{"compound": "Ba₃Bi₄O₁₂", "space_group": "Im3̄m, no. 229", "method": "HSE06 with spin-orbit coupling", "calculated band-gap energy [eV]": 0.0}
{"compound": "BaAg₂GeS₄", "space_group": "I4̄2m, no. 121", "lab value": "band gap 2.12 eV (tetragonal)", "method": "an optimally tuned hybrid with spin-orbit coupling", "calculated band-gap energy [eV]": 2.1}
{"compound": "ZrPtSn", "space_group": "F4̄3m, no. 216", "method": "vdW-DF3-opt2", "calculated band-gap energy [eV]": 1.0}
{"compound": "Si₄SeS₇", "space_group": "C2, no. 5", "method": "HSE", "calculated band-gap energy [eV]": 2.4}
{"compound": "Al₅P₃Te₃", "space_group": "Cc, no. 9", "method": "HSE", "calculated band-gap energy [eV]": 1.3}
{"compound": "CaPo", "space_group": "P6₃/mmc, no. 194", "method": "HSE", "calculated band-gap energy [eV]": 2.2}
{"compound": "TiTaAl₂", "space_group": "I4/mmm, no. 139", "method": "r²SCAN", "calculated band-gap energy [eV]": 0.0}
{"compound": "KLiSbH", "space_group": "P4/nmm, no. 129", "method": "HSE", "calculated band-gap energy [eV]": 1.5}
{"compound": "Tb2S3", "space_group": "Pnma", "method": "GW (G0W0 from r2SCAN)", "remark": "4f levels left out", "calculated band-gap energy [eV]": 1.7}
{"compound": "SrCu₂SiSe₄", "space_group": "P2₁2₁2, no. 18", "method": "r2SCANh", "calculated band-gap energy [eV]": 2.0}
{"compound": "BeCHF2", "space_group": "P-3m1", "method": "QSGW", "calculated band-gap energy [eV]": 7.3}
{"compound": "FrRaSiPN4", "space_group": "Cmc21", "method": "r2SCAN+D4", "calculated band-gap energy [eV]": 2.8}